Q: What does r2SCAN give for Sr2CuF7 in C2/c?
A: The r2SCAN band gap without spin-orbit coupling is 0.94 eV.

Task: estimate the r2SCAN result for alphaII-VO(PO4).
Answer: r2SCAN band gap without spin-orbit coupling 2.34 eV